Computed values

According to vdW-DF2, Ag_Ir (next to 11 Ir and 1 W) in Ir8W in I4/mmm, No. 139 (on 1 of 24 sublattice sites) has an electronic density of states near the Fermi level (within about 0.4 eV) of 0.963 states/eV per atom.
At the r2SCAN level, Ta_Nb in BaHfNaNbO6 in F-43m, No. 216 (on 1 of 4 sublattice sites) shows a cell parameter a of 8.131 Å, an average distance from the dopant site to its 6 nearest neighbors of 1.994 Å and a change in average atomic volume of 0.043 %.
According to r2SCAN, V_O (q = 0) (next to 1 Al) in AlMoO8Sr4 in Cmmm, No. 65 (relative to the pure elements, supercell of 28 atoms) has a defect formation energy of 5.0 eV.
According to HSE06, the (010) GeS2 surface in Fdd2, No. 43 (9.4 Å thick film) has a ⟨d_NN⟩ of 2.232 Å, a vertical distance between the film's topmost and bottommost nuclei of 8.012 Å and a smallest interatomic separation of 2.206 Å.